Calculated properties

## TaLuS4 (C2/c, no. 15), uniaxial strain ∥ [001]: +1.5%
PET-MAD-S 1.6 (machine-learned potential) results
minimum optical phonon frequency ω_min at the Γ point (imaginary modes negative): 69.44 1/cm

## Al2MnV (F-43m, no. 216), uniaxial strain ∥ [110]: -1%
DFT-HSE06 results
minimum optical phonon frequency ω_min at the Γ point (imaginary modes negative): 167.8 1/cm

## Sc3Te2Se (P-3m1, no. 164), uniaxially strained by -4.5% along [0001], zero transverse strain
MACE-MPA-0 (machine-learned potential) results
minimum optical phonon frequency ω_min at the Γ point (imaginary modes negative): 92.42 1/cm

## layered hexagonal MoMgN2, uniaxial strain ∥ [0001]: -1%
AM05 results
minimum optical phonon frequency ω_min at the Γ point (imaginary modes negative): 126.2 1/cm
orientationally averaged electronic relative permittivity ε_r,∞: 11.47
long-wavelength index of refraction (isotropic average): 3.386

## Al2GaN3 (Immm, no. 71)
DFT-PBEsol results
minimum optical phonon frequency ω_min at the Γ point (imaginary modes negative): 192.2 1/cm

## ZrAuGa2 (P4/mmm), at 1.5 GPa
PET-MAD-S 1.6 (machine-learned potential) results
minimum optical phonon frequency ω_min at the Γ point (imaginary modes negative): 91.63 1/cm

## AgCl (P63/mmc, no. 194)
PBEsol+D3(BJ) results
minimum optical phonon frequency ω_min at the Γ point (imaginary modes negative): -45.26 1/cm

## AlGa4P3Sb2 (R3m, no. 160)
PET-MAD-S 1.6 (machine-learned potential) results
minimum optical phonon frequency ω_min at the Γ point (imaginary modes negative): 41.22 1/cm

## Ge3Ga3Sb3SeS2 (P31m), +1% uniaxial strain along [11-20]
r²SCAN+D3(BJ) results
minimum optical phonon frequency ω_min at the Γ point (imaginary modes negative): 55.99 1/cm

## Fe2CrCSn (P4/mmm, no. 123), uniaxially strained by +3% along [001], zero transverse strain
PET-OMat-S (machine-learned potential) results
minimum optical phonon frequency ω_min at the Γ point (imaginary modes negative): 92.73 1/cm

## RbBrF2 (R-3m, no. 166), -2.25% biaxial strain parallel to (0001), zero out-of-plane strain
vdW-DF3-opt1 results
minimum optical phonon frequency ω_min at the Γ point (imaginary modes negative): 79.44 1/cm

## Al4Ni3Rh (Im-3m, no. 229)
DFT-PBEsol results
minimum optical phonon frequency ω_min at the Γ point (imaginary modes negative): 112.2 1/cm
electron-phonon coupling parameter: 0.389
electronic MFP λ_e (T = 300 K): 9.061 nm

## LaInNa2IBr5 (P1, no. 1)
PET-MAD-S 1.6 (machine-learned potential) results
minimum optical phonon frequency ω_min at the Γ point (imaginary modes negative): 36.22 1/cm

## hexagonal ZnTe (P63mc, no. 186), (10-10) in-plane biaxial strain of -2.4%
DFT-r2SCAN results
minimum optical phonon frequency ω_min at the Γ point (imaginary modes negative): 38.62 1/cm
orientationally averaged electronic relative permittivity ε_r,∞: 7.649
long-wavelength index of refraction (isotropic average): 2.766
observed: unstrained ZnTe (cubic, F-43m): refractive index = 2.7 (at 10600 nm); unstrained ZnTe (zincblende, F-43m): electronic permittivity = 7.3

## AuF2 (Cmce, no. 64), uniaxial strain ∥ [001]: +2%
rVV10 results
minimum optical phonon frequency ω_min at the Γ point (imaginary modes negative): 49.38 1/cm

## V2TiBaO8 (P-3m1, no. 164)
DFT-HSE06 results
minimum optical phonon frequency ω_min at the Γ point (imaginary modes negative): 38.53 1/cm

## CuPdLa2 (Amm2, no. 38)
DFT-PBEsol results
minimum optical phonon frequency ω_min at the Γ point (imaginary modes negative): 71.26 1/cm
electron-phonon coupling parameter: 0.783
electronic MFP λ_e (T = 300 K): 2.413 nm

## SnHf3O8 (I-42m, no. 121)
DFT-r2SCAN results
minimum optical phonon frequency ω_min at the Γ point (imaginary modes negative): 42.11 1/cm

## 6H-ZnS (P63mc)
DFT-PBEsol results
minimum optical phonon frequency ω_min at the Γ point (imaginary modes negative): 42.06 1/cm
orientationally averaged electronic relative permittivity ε_r,∞: 6.078
long-wavelength index of refraction (isotropic average): 2.465
extraordinary minus ordinary refractive index: 0.009
observed: ZnS (phase not stated): electronic permittivity = 5.2 (optical dielectric constant), refractive index = 2.368 (single crystal, at 589.3 nm, 300 K); ZnS (wurtzite, P63mc): size of the birefringence = 0.02

## AgSrSCl (P4/nmm, no. 129), uniaxial strain ∥ [001]: -1.2%
DFT-PBEsol results
minimum optical phonon frequency ω_min at the Γ point (imaginary modes negative): 41.53 1/cm

## Ga5SbAs4 (I-4)
GFN1-xTB (tight binding) results
minimum optical phonon frequency ω_min at the Γ point (imaginary modes negative): 60.64 1/cm

## Ga3InP3Sb (R3m, no. 160)
DFT-r2SCAN results
minimum optical phonon frequency ω_min at the Γ point (imaginary modes negative): 45.70 1/cm

## SnCu4P10 (R3m, no. 160)
DFT-r2SCAN results
minimum optical phonon frequency ω_min at the Γ point (imaginary modes negative): 68.13 1/cm
lattice thermal conductivity at 300 K, averaged over x, y and z: 2.410 W/(m K)
basal-plane (⊥ c) lattice thermal conductivity at T = 300 K: 2.249 W/(m K)
κ_L along the c axis at 300 K: 2.733 W/(m K)
lattice thermal conductivity (κ_xx + κ_yy + κ_zz)/3 at 300 K with one isotope per element: 2.435 W/(m K)

## Ag5YBa2S6 (C2/m, no. 12), (010) in-plane biaxial strain of +1%
DFT-PBEsol results
minimum optical phonon frequency ω_min at the Γ point (imaginary modes negative): 36.15 1/cm
orientationally averaged electronic relative permittivity ε_r,∞: 7.691
long-wavelength index of refraction (isotropic average): 2.773

## AlCuRu2 (Fm-3m, no. 225)
PET-OMat-S (machine-learned potential) results
minimum optical phonon frequency ω_min at the Γ point (imaginary modes negative): 137.1 1/cm

## SiC (Imm2, no. 44), at a pressure of 5 GPa
PET-MAD-S 1.6 (machine-learned potential) results
minimum optical phonon frequency ω_min at the Γ point (imaginary modes negative): 282.4 1/cm
lattice thermal conductivity at 300 K, averaged over x, y and z: 277.7 W/(m K)
lattice thermal conductivity (κ_xx + κ_yy + κ_zz)/3 at 300 K with one isotope per element: 306.0 W/(m K)
observed: SiC (phase not stated) at ambient pressure: thermal conductivity = 4.9 W/(cm K) (substrate)

## InY2SbO7 (Ama2, no. 40)
DFT-PBEsol results
minimum optical phonon frequency ω_min at the Γ point (imaginary modes negative): 91.46 1/cm
orientationally averaged electronic relative permittivity ε_r,∞: 4.468
long-wavelength index of refraction (isotropic average): 2.114

## Si4C3Ge (P-43m, no. 215), at a pressure of 6 GPa
DFT-r2SCAN results
remark: metallic, and in good metals electrons carry most of the heat; the lattice part leaves out scattering by electrons, so may be too high
minimum optical phonon frequency ω_min at the Γ point (imaginary modes negative): 213.4 1/cm
lattice thermal conductivity at 300 K, averaged over x, y and z: 82.49 W/(m K)
lattice thermal conductivity (κ_xx + κ_yy + κ_zz)/3 at 300 K with one isotope per element: 97.36 W/(m K)

## Ga5N2As3 (R3m, no. 160), at a pressure of 9 GPa
DFT-r2SCAN results
minimum optical phonon frequency ω_min at the Γ point (imaginary modes negative): 43.37 1/cm

## delta′-NbN (P63/mmc), -1.5% uniaxial strain along [1-100]
DFT-PBEsol results
minimum optical phonon frequency ω_min at the Γ point (imaginary modes negative): 177.6 1/cm

## Ta2Cu (P21/m)
DFT-HSE06 results
minimum optical phonon frequency ω_min at the Γ point (imaginary modes negative): 65.67 1/cm

## HfNa2SeO6 (R-3, no. 148)
HISS+SOC results
minimum optical phonon frequency ω_min at the Γ point (imaginary modes negative): 71.56 1/cm